Simulation summary

| compound | system | functional | remark | seg. energy w.r.t. mid-film (negative means favorable) [eV per La] |
|---|---|---|---|---|
| vacuum-separated Hf0.5Zr0.5O2 (-111) slab containing 6 cation layers and constructed from the monoclinic structure (space group P21/c) | Hf and Zr in alternate planes, bare, doped with 2 La for Hf and 1 O vacancy per 44 Å² cell, dopants in the outermost cation layer | r²SCAN on r²SCAN+rVV10 geometries | the same calculation in r2SCAN+rVV10 missed its lab check | -1.504 |
| unsupported (001) nanosheet comprising 6 cationic layers of orthorhombic Pca21-HfO2 | polar axis ∥ c, per 1×2 cell of 52 Å²: 2 OH⁻ on the positive face, 2 H⁺ on the negative face, 2 La-for-Hf substitutions, 1 O vacancy, with La in the surface cation layer at the negative end of the polarization | r²SCAN on r²SCAN+rVV10 geometries | the same calculation in r2SCAN+rVV10 missed its lab check; includes a lasting rearrangement of the host; the doped film is only metastable with the dopants in the middle | -1.027 |